Simulation summary

CaYMnC2 (Pnma) by DFT (r2SCAN) => bulk modulus 89 GPa
V2O5 (vanadium pentoxide) (P2_1/m), spin-restricted by r2SCAN+U+rVV10 => bulk modulus 53 GPa [measured: V2O5 (Pmmn): bulk modulus = 50 GPa]